DFT results

r2SCAN-D4//ωB97X-D3(BJ) gives the reaction YF3(g) + e⁻ → YF2⁺(g) + F⁻(g) + e⁻ (remark: not checked against measurements) a thermodynamic threshold energy at 0 K of 9.77 eV.

TASK predicts that interstitial H near the interface of Al2O3 on As-terminated In0.5Ga0.5As(001) (depth 1.6 Å in In0.5Ga0.5As from interface 2, bottom In0.5Ga0.5As(001) face (As-terminated) in contact with Al2O3, As coordination 1 at charge +1 and 1 at charge -1) (remark: one site in one model; a metastable level in HSE06; its depth differs with its charge; the same calculation in HSE06 missed its lab check) has a 0/-1 trap level above the In0.5Ga0.5As valence band edge of 0.24 eV.

rev-vdW-DF2//r2SCAN+rVV10 predicts that the reaction HfCl4 → HfCl3* + Cl* at a full inhibitor layer of CF3COOH (bound by CF3COOH → C2O2F3* + ½ H2; 6.1 per nm²) on bare Cu(111) slab (cell footprint 1.48 nm²) (remark: not checked against measurements; the inhibitors move aside, over an unknown barrier) has an energy of the adsorbed products relative to the separated reactants of 0.10 eV.

a collision-limit estimate on ωB97M-V//PBE0-D3(BJ) gives the gas-phase reaction AlH2Me → AlHMe + H (remark: not checked against measurements) an upper bound on log10(k∞/s⁻¹) at 200 °C of -22.8, an upper bound on log10(k∞/s⁻¹) at 300 °C of -15.8 and an upper bound on log10(k∞/s⁻¹) at 400 °C of -10.9.

r2SCAN + SOC + Boltzmann transport with a constant relaxation time gives orthorhombic Au2Al (Pnma) (structure optimized with r2SCAN, axes chosen so that c > a > b) (remark: the same calculation in r2SCAN missed its lab check on Hall coefficients for a constant mean free path) an ordinary Hall coefficient for B ∥ a and ωcτ ≪ 1 at 295 K (RH < 0 for electrons) of 1.51 ×10⁻¹⁰ m³/C, an ordinary low-field Hall coefficient RH for B ∥ b at 295 K (negative for electrons) of 0.402 ×10⁻¹⁰ m³/C, an ordinary Hall coefficient R0 in the low-field limit (T = 295 K, H ∥ c, negative for electrons) of 2.95 ×10⁻¹⁰ m³/C and a direction-averaged ordinary low-field Hall coefficient RH at 295 K (negative for electrons) of 1.62 ×10⁻¹⁰ m³/C.

ωB97X-D3(BJ) predicts that gaseous TaCl5(OH2) (name: aquapentachlorotantalum) has a maximum Cl–Ta–O valence angle of 178 degrees.

LAK ΔSCF on r2SCAN geometries gives a Zn atom (neighbours O at 1.93, 1.98, 2.17 and 2.37 Å; H at 1.70 Å; nearest metal Zn at 2.61 Å; 1.7 Å from the defect) at an O vacancy holding one H (charge +1; as H on metal; the missing O was bonded to 1 In, 1 Ga and 2 Zn; nearest metals Zn at 1.9 Å, Zn at 2.0 Å, Ga at 2.9 Å, Ga at 3.0 Å and In at 3.7 Å) in a-InGaZnO (In:Ga:Zn = 4:2:3) (remark: not checked against measurements; a learned potential made the glass; includes a lasting rearrangement of the glass; without the cell's charged background, about 0.2 eV higher per unit of positive charge) a core-electron binding energy shift ΔCEBE of Zn 2p from the Zn mean in the defect-free film of 0.45 eV.

ωB97M-V//ωB97X-D3(BJ) predicts that dissociative electron attachment to gas-phase GaBr3 yielding GaBr2⁻ + Br (remark: not checked against measurements) has a thermodynamic threshold energy at 0 K of 0.23 eV.

RPBE predicts that Ir_5 cluster adsorbed on Ta(110) (minimum-energy configuration found, non-reacted with the surface) (remark: the same calculation in r2SCAN+rVV10 missed its lab check) has a cluster binding energy per atom vs. separated adatoms on the surface (positive = bound) of -0.17 eV, a detachment energy of one atom to an isolated adatom of -0.16 eV, a formation energy per metal atom (reference: bulk metal) of -0.91 eV and a cohesive energy per atom of the adsorbed cluster, including its bonding to the surface, vs. free atoms (positive = bound) of 7.44 eV.

r2SCAN+rVV10//rev-vdW-DF2 gives Al(CH2CHCH2)Cl adsorbed on Al/Co-terminated CoAl(110) (remark: the same calculation in rev-vdW-DF2 missed its lab check; the slab's lower magnetic state isn't used) a formation energy (reference phases: Al(s), CH4(g), HCl(g), H2(g)) of -0.41 eV.

r2SCAN-D4/SMD//B3LYP-D4 gives the reaction HF + Si(NH2)(OSiH3)2(NHSiH3) → SiH3(NH2) + SiF(NH2)(OSiH3)2 in aqueous solution (1 M in pure H2O, no dissociation, no explicit solvent waters) (remark: checked against only a few measurements; the continuum hydrates HF too weakly) a Gibbs free energy of reaction at 25 °C of -76.5 kJ mol⁻¹.

r2SCAN+rVV10 on rev-vdW-DF2 geometries predicts that an ordered monolayer of the sulfonic acid C4H10O3S (R-SO3H → RSO3* + ½ H2, R = butyl) on unmodified cobalt (0001) (molecular coverage 3.81 nm⁻², 1 per periodic cell) (remark: not checked against measurements) has an energy change per molecule on reaction of the gas with the uncoated surface (negative if energy is released) of -1.65 eV and a bare-surface work function Φ0 of 5.11 eV.

scalar-relativistic r2SCAN predicts that the rubidium–osmium neutral-atom pair in isolation (lowest-energy electronic state found) has a highest occupied molecular orbital energy at a separation of 0.35 Å of -3.50 eV, a highest occupied molecular orbital energy at a separation of 0.4 Å of -3.94 eV, a highest occupied molecular orbital energy at a separation of 0.45 Å of -4.53 eV, a highest occupied molecular orbital energy at a separation of 0.5 Å of -4.27 eV, a highest occupied molecular orbital energy at a separation of 0.6 Å of -3.59 eV and a highest occupied molecular orbital energy at a separation of 0.7 Å of -3.52 eV.

DFT-HSE06 gives a near-interfacial V_Si center in a SiO2-on-Si(110) stack (site bonded to 1 O + 3 Si, 1.0 Å into Si from interface 1) (remark: one site in one model; this method missed its lab check) a one third of the trace of the 29Si hyperfine tensor A, atom with the most spin, charge state +1 of -274.7 MHz.

r2SCAN + T-matrix and Boltzmann transport predicts that substitutional Nb in cubic diamond (carbon) (q = +1, Nb relaxed off-site, no electron–phonon scattering, defect density 1e20 cm⁻³) (remark: this method missed its lab check on dopants that give free carriers) has a lattice thermal conductivity at 300 K with defect scattering from the mass difference only of 558 W m-1 K-1 and a lattice thermal conductivity at 300 K with defect scattering from force-constant changes only of 743 W m-1 K-1.

r2SCAN+rVV10 gives wurtzite Al0.67Sc0.33N co-doped with Mg (8.33% of cation sites) and Ti (8.33% of cation sites) (zero stress, single Al24Sc16Ti4Mg4N48 SQS, monodomain state) (remark: not checked against measurements) a 31 component of the piezoelectric stress tensor e of -0.74 C m⁻², a 15 component of the piezoelectric stress tensor e of -0.17 C m⁻² and an effective thin-film piezoelectric coefficient e31,f of -3.84 C m⁻².

a collision-limit estimate on PBE0-D3(BJ) gives the gas-phase reaction LaCl2(NCO) → LaCl2 + NCO (remark: not checked against measurements) an upper bound on log10(k∞/s⁻¹) at 200 °C of -37.8, an upper bound on log10(k∞/s⁻¹) at 300 °C of -28.1 and an upper bound on log10(k∞/s⁻¹) at 400 °C of -21.3.

rev-vdW-DF2 predicts that the reaction cyclo[CCHCHCHCH]* → CHCHCHCHC* on Rh(111) (remark: not checked against measurements) has a surface reaction energy ΔE, each adsorbate in its own cell of -0.57 eV.

PBE0-D3(BJ)/SMD//B3LYP-D4 predicts that the aqueous cleavage of the Ge-Ge bond of Ge(GeH3)F2-GeH3 (a cluster model of germanium) by HF2⁻ (3 further explicit waters, etchant at 1 mol/L, associative path) (remark: this method missed its lab check) has a free energy of the pre-reaction complex with respect to the isolated reactants at 25 °C of 25.2 kJ mol⁻¹, a Gibbs free energy of the first intermediate (adduct) relative to the separated reactants at 25 °C of 22.1 kJ mol⁻¹, a free energy of intermediate 2, with the bond cleaved and a new group on the centre, relative to the isolated reactants at 25 °C of 120.6 kJ mol⁻¹, a Gibbs free energy of TS3 (2 H transfers) relative to the separated reactants at 25 °C of 120.7 kJ mol⁻¹ and a free energy of the product complex with respect to the isolated reactants at 25 °C of 12.0 kJ mol⁻¹.

ωB97M-V/C-PCM//B3LYP-D4 predicts that [Al(OH)3(NH2)]⁻ + HF → [AlF(OH)3]⁻ + NH3 (in water) (1 M in pure H2O, no dissociation, no explicit solvent waters) (remark: checked against only a few measurements; continuum solvation is poor at so high a charge) has a Gibbs free energy of reaction at 25 °C of -143.7 kJ mol⁻¹.

optB88-vdW//rev-vdW-DF2 predicts that the decomposition of surface-bound CH3CH to surface-bound CH3 and CH on silicon-terminated CoSi2(111) (remark: the same calculation in rev-vdW-DF2 missed its lab check) has a forward activation barrier from the adsorbed reactant of 2.07 eV.

r2SCAN + T-matrix and Boltzmann transport gives Ga on B's site in zinc-blende BP (F-43m) (neutral, 1e20 defects/cm³, 300 K, relaxation-time approximation) (remark: this method missed its lab check) a phonon frequency at 50% thermal conductivity accumulation of 3.5 THz and a phonon MFP at 50% thermal conductivity accumulation of 370 nm.

DFT-r2SCAN predicts that a Si dangling bond (backed by three C) with added OH near the interface of SiO2 on the polar faces of 4H-SiC (0.8 Å into the 4H-SiC from interface 1, the Si face, (0001), of 4H-SiC against SiO2) (remark: one site in one model; shallow levels aren't counted; a lower structure may be missing) has a lowest-energy charge state throughout the 4H-SiC gap of 0.00 e.

scalar-relativistic MP2 predicts that an isolated pair of neutral Y and Ba atoms (lowest electronic state found, relative to the separate atoms) (remark: not checked against measurements) has an interaction energy ΔE_int at 1.4 Å of 65.17 eV, an interaction energy ΔE_int at 1.5 Å of 45.53 eV, an interaction energy ΔE_int at 1.6 Å of 31.93 eV, an interaction energy ΔE_int at 1.8 Å of 15.49 eV, an interaction energy ΔE_int at 2 Å of 7.579 eV and an interaction energy ΔE_int at 2.6 Å of 1.384 eV.

DFT-r2SCAN predicts that a pair made of a H interstitial defect and a substitutional F impurity at the O site in corundum (aluminium oxide) (charge -2, C1 symmetry, local vibrational mode: the 3rd highest of 3, a bend or wag of H across its bonds to Al and Al) has a proportion of the vibrational mode's kinetic energy localised on the hydrogen of the defect of 0.79 and a tilt of the defect H atom's oscillation direction away from the c-axis of 89 degrees.

optB88-vdW//r2SCAN+rVV10 gives tricarbonyl(cycloheptatriene)molybdenum adsorbed on a full inhibitor layer of (dimethylamino)trimethylsilane (bound by SiMe3(NMe2) → SiC5H14N* + ½ H2; 2.0 per nm²), less one molecule per cell, on bare W(110) slab (cell footprint 1.48 nm²) (remark: not checked against measurements; the adsorbed molecule has taken so much charge that it has all but reacted) a molecular adsorption energy (negative if bound) of -5.09 eV.

DFT-r2SCAN predicts that t-Hf0.5Zr0.5O2:La (P42/nmc) with 6.25% La on the cation sublattice and 1.56% charge-compensating V_O on the O sublattice (in-plane lattice fixed to the polar phase's (111) plane at +3% biaxial strain, most stable orientation of this phase, one Hf15Zr15La2O63 special quasirandom structure) (remark: the same calculation in r2SCAN+rVV10 missed its lab check; the tetragonal cell is distorted, and is tetragonal only on average) has a relative energy with respect to the ferroelectric Pca2_1 film of 12.6 meV per formula unit.

optB88-vdW//rev-vdW-DF2 predicts that CH3CCH adsorbed on the Ni (111) facet (remark: the same calculation in rev-vdW-DF2 missed its lab check) has an adsorption energy, with more negative values meaning stronger binding of -2.56 eV and an energy of formation from CH4(g) and H2(g) of 2.21 eV.

DFT (LDA) gives a (001)-oriented SrTiO3/LaAlO3 perovskite superlattice (alternating 1 and 1 cation layers, zero stress, space group P4bm, pseudocubic axes with a ≤ b) (remark: not checked against measurements; omits the quantum motion that keeps real SrTiO3 non-polar) a mean Ti polar displacement along the a axis of 0.000 Å, an average polar displacement of Ti along b of 0.000 Å, an average Ti polar off-centering along c of 0.044 Å and a polarization P from ionic displacements and formal charges of 0.5 μC cm⁻².

r2SCAN+rVV10 gives one H2 molecule in non-crystalline Si4O5N2 (bottleneck of one cell, ring = 6 Si + 1 N + 5 O, d(bottleneck center–nearest atom) = 2.11 Å in the unperturbed host, guest–host d_min = 2.17 Å for H···O) (remark: not checked against measurements; a learned potential made the glass) an overall permeation barrier along the optimal minimum-energy path (MEP) through the glass, referenced to the isolated gas species of 0.58 eV, an Ea for diffusion (highest transition state on the easiest route through the glass vs. the most stable site) of 0.72 eV and a ΔE_ZPE for the barrier to permeation of 0.15 eV.

CCSD(T)//ωB97X-D3(BJ) gives the gas-phase dissociative ionization e⁻ + MgMe → Mg + CH3⁺ + 2 e⁻ (remark: not checked against measurements) a thermodynamic threshold energy at 0 K of 10.82 eV.

optB88-vdW//r2SCAN+rVV10 predicts that the reaction BuNH2 → C4H10N* + H* (by N-H scission, opening one of the surface's Si-N bonds; BuNH2 = butylamine) on amorphous Si3N4, surface groups: 4.3 NH2/nm² + 4.3 NH/nm² (cell footprint 1.16 nm²) (remark: not checked against measurements; its edge-sharing tetrahedra may be unusually reactive; one patch of a glass that a learned potential made; the slab has a lower form) has an energy of the adsorbed products relative to the separated reactants of -0.75 eV.